crystal, space group, system, method, remark, result
α-cristobalite SiO2(101) with 4.9 F per nm², -, "etch step (*O)2SiF2 + CF2(g) → (*O)SiF2-CF2-*O (CF2 inserting into the Si-O back bond; once the site has reacted with 1 HF), 1.63 nm² cell", r2SCAN+rVV10, charges from the smooth valence density, net charge of the gas-derived atoms at the transition state from Bader analysis -0.19 e; total Bader charge Q of the gas-derived atoms in the adsorbed-product structure -0.10 e
[Zr(H3SiO4)2(OH)2(H2O)3] dissolved in water, -, "pentagonal bipyramidal, singlet, ligand bound by 2 O, protonated at O ×6; ligand, in any protonation state: silicate", ωB97M-V/SMD//B3LYP-D4 with no outer waters, -, energy of the highest occupied molecular orbital -10.676 eV; lowest unoccupied MO energy (orbital may be spatially diffuse) 0.445 eV; continuum solvation energy -252.9 kJ/mol; molecular electric dipole moment 19.98 D
a-HfO2/a-SiO2 stack, -, O atom (bonded to 3 Hf at 2.07 to 2.31 Å and 1 Ti at 2.67 Å; bonded to the added Ti; 1.6 Å into the amorphous HfO2 from the interface) at Ti on Hf's site (charge -4; spin moment 2 μB; at the interface) in a stack, PBEsol ΔSCF on HSE06 geometries, atoms' shifts narrowly missed their lab check; one small model of the interface; the mean of any spin-split line; includes a wider rearrangement of the stack; atoms move off their sites, O 1s binding energy shift with respect to the same atom without the defect -2.15 eV
clean Ru(0001), -, "reaction Hf(NO3)4 → HfN4O12* (with its ring open) at a full inhibitor layer of acetic acid (bound by AcOH → C2H3O2* + ½ H2; 7.6 per nm²), less one molecule per cell,, simulation cell cross-section 1.57 nm²", r2SCAN+rVV10, -, reacting N-O distance at the transition state 1.64 Å; reacting N-Ru distance at the transition state 2.76 Å; reacting O-Ru distance at the transition state 2.17 Å
"surface reaction SiF2CH3_ads → CH3_ads + SiF2_ads on CoSi2(111), Si termination", -, -, rev-vdW-DF2, not checked against measurements, reaction energy with each species adsorbed separately 0.21 eV
4H-SiC, -, "complex of a H interstitial and a B dopant on a C site, 4H, q = 0, C site (4 × Si at 1.89 Å)", r2SCAN, -, "C Bader charge (one atom, 3.6 Å from the defect center) -2.72 e; Si Bader charge (one atom, 4.9 Å from the defect center) 2.73 e"
P adatom on free-standing monolayer 2H-WSe2, -, -, r2SCAN+rVV10, the same atoms are lower as another defect; not checked against measurements, binding energy of the free neutral atom to the sheet (positive if bound) 0.36 eV
rearranged configuration of F- and NH-bearing amorphous Si3N4, -, "recoil ejection of SiF from the surface, whole SiF group kicked along the outward surface normal, 3 Si–N bonds to the surface, group's Si atom 1.49 Å below the topmost atom, 1.16 nm² cell, 0 K", RPBE on r2SCAN geometries, not checked against measurements; a learned potential made the glass, unrelaxed removal energy of neutral SiF (all atoms fixed) 11.02 eV
amorphous 4:1:1 indium-gallium-zinc oxide, -, "In atom (bonded to 6 O; 2.97 Å from the defect) at interstitial H (charge -1; as H on metal; nearest metals In at 1.9 Å, In at 2.0 Å, Ga at 2.8 Å, In at 3.0 Å and In at 3.1 Å)", r2SCAN, "not checked against measurements; a learned potential made the glass; usually not the lowest form at this charge; without the cell's charged background, about 0.2 eV higher per unit of positive charge; with the core hole its sign may differ", "initial-state contribution to the In 1s binding energy shift from the average over In atoms in the defect-free film 0.30 eV; In 1s BE shift (initial state only, same atom, defective minus pristine) -0.06 eV"
perovskite cell of 4 SrTiO3 units with 1 of its titanium atoms replaced by zirconium, -, "biaxially strained (110) film, ε = -2%, space group P1", PBEsol, not checked against measurements; for one orientation of the dopants, "lowest non-acoustic phonon frequency at the gamma point (20-atom cell, LO-TO splitting omitted) 51 cm⁻¹; highest optic-mode wavenumber at the Brillouin-zone centre (cell of 20 atoms, LO–TO splitting omitted) 850 cm⁻¹"
amorphous In-Ga-Zn oxide (In:Ga:Zn = 2:1:1), -, "O atom (bonded to 1 In, 1 Ga and 2 Zn; to 2 In, 1 Ga and 1 Zn without the defect; 3.21 Å from the defect) at an O vacancy holding one H (charge -1; as H on metal; the missing O was bonded to 1 In, 1 Ga and 1 Zn; nearest metals Zn at 1.9 Å, In at 2.2 Å, Ga at 2.4 Å, Ga at 3.0 Å and Ga at 3.4 Å)", LAK on r2SCAN geometries, "such values missed their lab check; a learned potential made the glass; metals trap two of the electrons, and in HSE06 such forms are almost never as stable as charge +1; includes a lasting rearrangement of the glass", ¹⁷O quadrupole coupling C_Q (eQV_zz/h) -2.49 MHz
YAG (Y3Al5O12), Ia-3d, In on Y's site, HSE06, this charge state isn't settled, "d_min(In–O), q = +2 2.19 Å; Δr(In) from the lattice site, q = +2 0.33 Å; d_min(In–O), q = 0 2.24 Å; Δr(In) from the lattice site, q = 0 0.00 Å; d_min(In–O), q = -2 2.55 Å; Δr(In) from the lattice site, q = -2 0.00 Å"
reaction SiF* + H* → HF* + Si* on Ru/Si-terminated CsCl-type RuSi(110), -, -, optB88-vdW//rev-vdW-DF2, the same calculation in rev-vdW-DF2 missed its lab check, activation energy relative to the separately adsorbed reactants 2.04 eV
AlH3 on Mo(110), -, -, detailed balance with unit sticking on RPBE//rev-vdW-DF2, "the same calculation in rev-vdW-DF2 missed its lab check on binding energies; some starts fell apart, so it may be short-lived", log10(k_des/s⁻¹) at 200 °C -12.0; log10(k_des/s⁻¹) at 300 °C -7.2; log10(k_des/s⁻¹) at 400 °C -3.7
a-InGaZnO4, -, "In atom (bonded to 5 O; 3.78 Å from the defect) at an O vacancy holding one H (charge +1; as H on metal; the missing O was bonded to 2 In and 1 Ga; nearest metals Ga at 1.9 Å, In at 2.1 Å, In at 2.7 Å, In at 3.5 Å and In at 3.6 Å)", r2SCAN, "not checked against measurements; a learned potential made the glass; without the cell's charged background, about 0.2 eV higher per unit of positive charge; with the core hole its sign may differ", "initial-state contribution to the In 1s binding energy shift from the average over In atoms in the defect-free film 0.28 eV; In 1s BE shift (initial state only, same atom, defective minus pristine) 0.08 eV"
gaseous LaCl2(NHMe), -, name: dichloro(methylamido)lanthanum, binary-encounter-Bethe (BEB) theory on Hartree-Fock orbitals with an ωB97M-V threshold, not checked against measurements; Hartree-Fock's electronic state may differ from DFT's, total electron impact ionisation cross-section at 70 eV 16.6 Å²; total electron impact ionisation cross-section at 100 eV 16.0 Å²; total electron impact ionisation cross-section at 200 eV 12.5 Å²; total electron impact ionisation cross-section at 500 eV 7.22 Å²; total electron impact ionisation cross-section at 1000 eV 4.34 Å²
clean p(2×2)-reconstructed Ge(100) surface with asymmetric (buckled) dimers after uptake of 6.3 F atoms/nm², -, "removal of one surface atom as GeF4(g), 1.28 nm^2 surface supercell", HSE06//r2SCAN+rVV10, not checked against measurements; an upper bound, "removal energy at the easiest site found, with any ligands taken from the surface 3.36 eV"
spinel CuCo2S4, -, r2SCAN-relaxed structure, PBEsol + Boltzmann transport with a constant mean free path, not checked against measurements, "transverse orbital magnetoresistance Δρ/ρ at Bλ = 100 T nm (averaged over three axes) 1.2 %; transverse orbital magnetoresistance Δρ/ρ at Bλ = 1000 T nm (averaged over three axes) 36 %; longitudinal orbital magnetoresistance Δρ/ρ at Bℓ = 100 T nm, averaged over three axes 0.54 %; longitudinal orbital magnetoresistance Δρ/ρ at Bℓ = 1000 T nm, averaged over three axes 10 %"
gas-phase dissociative ionization e⁻ + Zr(NMe2)(OH)2 → Zr(OH)2 + NMe2⁺ + 2 e⁻, -, -, ωB97M-V//ωB97X-D3(BJ), "not checked against measurements; a ground state's spin is unsure; the ion is taken intact, though it has a lower isomer", thermochemical threshold Eth(0 K) 12.86 eV
antiparallel ZrSe2/GaSe heterobilayer with AbbA CbA stacking (ZrSe2 on top), -, "stacking sequence read from the bottom up, capital letters denote anions, lattice-matched by strain", LDA, not checked against measurements, E_VBM − E_vac (top side) -5.703 eV; CBM vs. vacuum (top surface) -5.472 eV
gaseous HBr, -, name: hydrogen bromide, binary-encounter-Bethe (BEB) theory on Hartree-Fock orbitals with an ωB97M-V threshold, not checked against measurements, total electron impact ionisation cross-section at 100 eV 4.27 Å²; total electron impact ionisation cross-section at 200 eV 3.18 Å²; total electron impact ionisation cross-section at 500 eV 1.77 Å²; total electron impact ionisation cross-section at 1000 eV 1.05 Å²
the reaction (CH3)3CN* → CH3C(CH2)(CH3)N* + H* on Si-terminated tetragonal MoSi2(112) precovered with 16.9 Si per nm², -, 1.24 nm² cell, r2SCAN+rVV10//rev-vdW-DF2, not checked against measurements; the surface itself rearranges; the layer rearranges into a lower form than its reference; the layer has a lower arrangement that the search missed, reaction energy with each species adsorbed separately -0.77 eV
single gas-phase pair of neutral Cs and Ta atoms, -, "lowest state found, impact parameter b = 0, vs. Ecm", scalar-relativistic MP2, "not checked against measurements; lacks spin-orbit coupling, which matters here; less sure, as one determinant describes the pair poorly", distance of closest approach at 1 eV 2.372 Å; distance of closest approach at 3 eV 2.157 Å; distance of closest approach at 10 eV 1.866 Å
gaseous HONO, -, name: nitrous acid, PBE0-D3(BJ)//ωB97X-D3(BJ), this method's mean absolute error is over its lab check's limit, adiabatic electron affinity (AEA) 0.39 eV